{"compound": "bare Ru(0001)", "system": "band of the C-C stretch of CH bonded to two C and Ru (mixed with the bend of CH bonded to two C and Ru; the highest in wavenumber of 3 such; 2 modes per cell) at the reacting site before the step C5H5* → C5H4* + H* (earlier: Cp is adsorbed alone), 1.0 nm² cell", "method": "r²SCAN+rVV10", "mean bond distance of the stretching bonds [angstrom]": 1.454, "longitudinal Cartesian force constant between the bonded atoms [eV/Å²]": 23.1, "fraction of the band's vibrational character from the assigned motion [%]": 61}
{"compound": "Si(110) with adsorbed H covering the rest of the surface", "system": "band of the Si-H stretch of SiH bonded to three Si (the lower in wavenumber of 2 such; one mode per cell) at the reacting site after the step H2O(g) → OH* + H* (at two bonded surface atoms (bare Si and bare Si)), 1.3 nm² cell", "method": "DFT-PBEsol", "remark": "the product may have lower forms", "mean bond distance of the stretching bonds [angstrom]": 1.520}
{"compound": "Mo(110) covered by half a monolayer of O in 3-fold hollow sites with (2×1) periodicity", "system": "band of the antisymmetric Mo-O stretch of O bonded to three Mo and Si (the higher in wavenumber of 2 such; one mode per cell) at the reacting site after the step SiMe3(NMe2) → SiMe3* + NMe2*, 1.1 nm² cell", "method": "rev-vdW-DF2", "remark": "the product may have lower forms", "mean bond distance of the stretching bonds [angstrom]": 2.144}
{"compound": "GaN(10-10), with one NH2 on each top Ga and one H on each top N", "system": "band of the antisymmetric N-H stretch of weakly hydrogen-bonded NH2 bonded to Ga and Hf (one mode per cell) at the reacting site after the step N-H* + HfCl4 → N-HfCl3* + HCl, 1.0 nm² cell", "method": "r²SCAN+rVV10", "remark": "the product may have lower forms", "mean bond distance of the stretching bonds [angstrom]": 1.021, "longitudinal Cartesian force constant between the bonded atoms [eV/Å²]": 39.1, "hydrogen-to-nitrogen distance in the hydrogen bond [angstrom]": 2.54}
{"compound": "hydroxylated monoclinic ZrO2(-111), with 4.5 bridging OH per nm²", "system": "band of the O-H stretch of hydrogen-bonded OH bonded to two Zr (one mode per cell) at the reacting site after the step O-H* + HfCl4 → O-HfCl3* + HCl, 1.3 nm² cell", "method": "DFT-PBEsol", "remark": "the product may have lower forms", "mean bond distance of the stretching bonds [angstrom]": 0.983}
{"compound": "amorphous InGaZnO4 slab bearing 6.9 OH per square nanometer of surface", "system": "band of the O-H stretch of hydrogen-bonded OH bonded to Ga and In (one mode per cell) at the reacting site before the step O-H* + MoO2Cl2 → O-MoO2Cl* + HCl, 1.2 nm² cell", "method": "r²SCAN+rVV10", "remark": "one small patch, and a learned potential made the glass", "mean bond distance of the stretching bonds [angstrom]": 0.983, "longitudinal Cartesian force constant between the bonded atoms [eV/Å²]": 40.0, "hydrogen-to-oxygen distance in the hydrogen bond [angstrom]": 1.81}
{"compound": "hydroxylated h-La2O3(0001) slab carrying 10.0 OH groups per nm²", "system": "band of the Si-O stretch of O bonded to three La and Si (mixed with the symmetric La-O stretch of O bonded to three La and Si; one mode per cell) at the reacting site after the step O-H* + SiMe3(NMe2) → O-SiMe3* + HNMe2, 1.2 nm² cell", "method": "r²SCAN+rVV10", "remark": "one of several forms of this termination; the product may have lower forms", "mean bond distance of the stretching bonds [angstrom]": 1.623, "longitudinal Cartesian force constant between the bonded atoms [eV/Å²]": 27.1, "fraction of the band's vibrational character from the assigned motion [%]": 75}
{"compound": "(101)-oriented alpha-cristobalite SiO2 with 4.9 Q3 Si-OH surface sites per nm²", "system": "band of the symmetric C-H stretch of CH3 bonded to Si (2 modes per cell) at the reacting site after the step O-H* + SiMe3(OEt) → O-SiMe2(OEt)* + CH4, 1.6 nm² cell", "method": "r²SCAN+rVV10", "remark": "the product may have lower forms", "mean bond distance of the stretching bonds [angstrom]": 1.094, "longitudinal Cartesian force constant between the bonded atoms [eV/Å²]": 30.1}
{"compound": "β-Si3N4(0001) with 6.0 NH2/nm² and 6.0 NH/nm²", "system": "band of the N-H stretch of hydrogen-bonded NH2 bonded to Hf and Si (one mode per cell) at the reacting site after the step N-H* + HfCl4 → N-HfCl3* + HCl, 1.5 nm² cell", "method": "rev-vdW-DF2", "remark": "the product may have lower forms", "mean bond distance of the stretching bonds [angstrom]": 1.036}
{"compound": "uncovered (111) face of iridium", "system": "band of the antisymmetric C-H stretch of CH3 bonded to N (the 2nd highest in wavenumber of 3 such; 8 modes per cell) at the reacting site after the step Hf(NMe2)4 → Hf(NMe2)3* + NMe2*, 1.0 nm² cell", "method": "r²SCAN+rVV10", "remark": "the product may have lower forms", "mean bond distance of the stretching bonds [angstrom]": 1.097, "longitudinal Cartesian force constant between the bonded atoms [eV/Å²]": 28.5}
{"compound": "bare m-HfO2(-111)", "system": "band of the symmetric Si-C stretch of CH3 bonded to Si (one mode per cell) at the reacting site after the step SiMe2(NMe2)2 → SiMe2(NMe2)* + NMe2*, 1.3 nm² cell", "method": "r²SCAN+rVV10", "remark": "the product may have lower forms", "mean bond distance of the stretching bonds [angstrom]": 1.850, "longitudinal Cartesian force constant between the bonded atoms [eV/Å²]": 15.7, "fraction of the band's vibrational character from the assigned motion [%]": 61}
{"compound": "zinc-blende ZnS(110) with 1 ML of H2S (one per surface Zn), one-third dissociated into SH and H", "system": "band of the S-H stretch of weakly hydrogen-bonded SH2 bonded to Zn (the 2nd highest in wavenumber of 4 such; one mode per cell), 1.2 nm² cell", "method": "rev-vdW-DF2", "mean bond distance of the stretching bonds [angstrom]": 1.378}
{"compound": "(2×1)-reconstructed Ge(100) surface with each dimer atom capped by a single H", "system": "band of the antisymmetric C-H stretch of CH3 bonded to C (2 modes per cell) at the reacting site after the step Ge-H* + Hf(NEtMe)4 → Ge-NEtMe* + HfH(NEtMe)3, 1.3 nm² cell", "method": "r²SCAN+rVV10", "remark": "the product may have lower forms", "mean bond distance of the stretching bonds [angstrom]": 1.093, "longitudinal Cartesian force constant between the bonded atoms [eV/Å²]": 29.9}